DFT-r2SCAN run on AlNi [Pm-3m, cubic], [110] compression with full transverse and shear relaxation (remark: not checked against measurements) finished: ideal compressive strength (first peak of the true stress) = 17.0 GPa, engineering compressive strain at the peak stress = 12 %, ratio of the ideal strength to the Young's modulus = 0.076
DFT-r2SCAN run on GaAs [F-43m, cubic], [110] compression with full transverse and shear relaxation (remark: not checked against measurements; in r2SCAN an instability sets in before the peak) finished: ideal compressive strength (first peak of the true stress) = 26.5 GPa, engineering compressive strain at the peak stress = 16.6 %, ratio of the ideal strength to the Young's modulus = 0.219